Calculated properties

Q: What does r2SCAN meta-GGA give for KZrPS5 (C2/m)?
A: The r²SCAN energy gap without spin-orbit interaction is 2.08 eV.

Q: What does r2SCAN meta-GGA give for AgRhSe2 (R-3m)?
A: The r²SCAN energy gap without spin-orbit interaction is 0.42 eV.

Task: estimate the r2SCAN meta-GGA result for C12H9ClN2O4S (Cc).
Answer: r²SCAN energy gap without spin-orbit interaction 2.25 eV

Task: estimate the r2SCAN meta-GGA result for Ca3ZnO4 (P4/mmm).
Answer: r²SCAN energy gap without spin-orbit interaction 3.00 eV

Task: estimate the r2SCAN meta-GGA result for Na2(OH)F (P21/m).
Answer: r²SCAN energy gap without spin-orbit interaction 4.46 eV

Task: estimate the r2SCAN meta-GGA result for KNa2AsBr6 (R3).
Answer: r²SCAN energy gap without spin-orbit interaction 3.50 eV

Task: estimate the r2SCAN meta-GGA result for Na6O(AsO4)Br (F-43m).
Answer: r²SCAN energy gap without spin-orbit interaction 2.60 eV

Q: What does r2SCAN meta-GGA give for LuCrO4Cl (C2/m)?
A: The r²SCAN energy gap without spin-orbit interaction is 1.55 eV.

Q: What does r2SCAN meta-GGA give for Rb6CdBr8 (Fm-3m)?
A: The r²SCAN energy gap without spin-orbit interaction is 4.04 eV.

Task: estimate the r2SCAN meta-GGA result for KLiThTe3 (Cmcm).
Answer: r²SCAN energy gap without spin-orbit interaction 1.94 eV

Task: estimate the r2SCAN meta-GGA result for MgNb2S4 (Pnnm).
Answer: r²SCAN energy gap without spin-orbit interaction 0.62 eV

Task: estimate the r2SCAN meta-GGA result for YRuH5 (Immm).
Answer: r²SCAN energy gap without spin-orbit interaction 0.40 eV

Q: What does r2SCAN meta-GGA give for Cs5ClF4 (C2/m)?
A: The r²SCAN energy gap without spin-orbit interaction is 5.95 eV.

Q: What does r2SCAN meta-GGA give for NaH5P2O6 (Cc)?
A: The r²SCAN energy gap without spin-orbit interaction is 6.92 eV.

Task: estimate the r2SCAN meta-GGA result for Rb2NaSrCl5 (Cmc2_1).
Answer: r²SCAN energy gap without spin-orbit interaction 5.56 eV

Task: estimate the r2SCAN meta-GGA result for C15H10CsNO4 (P2_1).
Answer: r²SCAN energy gap without spin-orbit interaction 2.23 eV

Task: estimate the r2SCAN meta-GGA result for C10H20N4O3 (P-1).
Answer: r²SCAN energy gap without spin-orbit interaction 4.44 eV

Q: What does r2SCAN meta-GGA give for TlAl(BO3)2 (R-3)?
A: The r²SCAN energy gap without spin-orbit interaction is 2.90 eV.

Q: What does r2SCAN meta-GGA give for TiNb2O7 (P1)?
A: The r²SCAN energy gap without spin-orbit interaction is 2.60 eV.

Q: What does r2SCAN meta-GGA give for LiMg2OsH7 (P6_3/mmc)?
A: The r²SCAN energy gap without spin-orbit interaction is 3.73 eV.

Q: What does r2SCAN meta-GGA give for CsOH·2H2O (Pca2_1)?
A: The r²SCAN energy gap without spin-orbit interaction is 5.36 eV.

Task: estimate the r2SCAN meta-GGA result for KYZnCl6 (P-31c).
Answer: r²SCAN energy gap without spin-orbit interaction 5.04 eV

Task: estimate the r2SCAN meta-GGA result for KIn(CO3)2 (R-3).
Answer: r²SCAN energy gap without spin-orbit interaction 4.16 eV

Task: estimate the r2SCAN meta-GGA result for K2LiBe2F7 (P-421m).
Answer: r²SCAN energy gap without spin-orbit interaction 8.11 eV